Computed values

* EtCOOH adsorbed on bare monoclinic HfO2(-111), coverage 0.76 per nm², intact: r2SCAN+rVV10 (remark: at best metastable, as a reacted form is lower in r2SCAN+rVV10; a bond of the surface opens) surface deformation energy 1.65 eV, E_def(adsorbate) 2.48 eV, interaction energy of adsorbate and substrate frozen in their adsorbed geometries -6.19 eV, nonlocal dispersion contribution to the adsorption energy -0.40 eV
* cubic Y2O3 in No. 206, (O_i–Al_Y) defect complex, charge -2, C1 symmetry, local vibrational mode: the 3rd highest of 5, mainly a stretch of O-Al: PBEsol at r2SCAN's lattice (remark: its lab check passed, but had no case like this) vibrational frequency in the harmonic approximation 674 cm-1